When In3AsSb2 (P3m1) is calculated with HSE06, the formation energy is -0.25 eV per atom.
We ran optPBE-vdW on SiGeC2 (Ama2) and found that its formation energy is 0.80 eV per atom.
When NaLiZnS2 (P3m1) is calculated with PBEsol, the formation energy is -1.09 eV per atom.
We ran PBEsol on RuGa2Al6 (P-62m) and found that its formation energy is -0.22 eV per atom.
When CrNi5 intermetallic (P4/mmm) is calculated with MS-B86bl (remark: doubtful: it includes the strain energy of another functional's geometry), the formation energy is 0.05 eV per atom.
When RbAsS2 (Cc) is calculated with HSE06, the formation energy is -0.70 eV per atom.
When In4AlAs2Bi3 (Imm2) is calculated with PBEsol, the formation energy is -0.02 eV per atom.
When ZrRhAg2 intermetallic (I4/mmm) is calculated with SevenNet-l3i5 (machine-learned potential), the formation energy is -0.21 eV per atom.
We ran r2SCAN+D4 on Sb5AsP6 (P31m) and found that its formation energy is 0.14 eV per atom.
When the calcium lanthanum sulfide Ca2LaS3 (P-3m1) is calculated with PBEsol, the formation energy is -2.20 eV per atom.
When Sr2Rb2AsSb (P4mm) is calculated with HSE06, the formation energy is -0.87 eV per atom.
When the cadmium beryllium telluride CdBe4Te5 (I-4m2) is calculated with PET-MAD-S 1.6 (machine-learned potential), the formation energy is -0.47 eV per atom.
We ran PBEsol on the magnesium mercury zinc oxide MgHgZn2O4 (Pmm2) and found that its formation energy is -1.43 eV per atom.
We ran SevenNet-l3i5 (machine-learned potential) on the magnesium zinc mercury sulfide MgZnHg2S4 (Cm) and found that its formation energy is -0.60 eV per atom.
When CuAgCd2Ga2Se6 (P1) is calculated with LDA, the formation energy is -0.45 eV per atom.
We ran PET-MAD-S 1.6 (machine-learned potential) on TaW3Nb2 (Cmm2) and found that its formation energy is -0.02 eV per atom.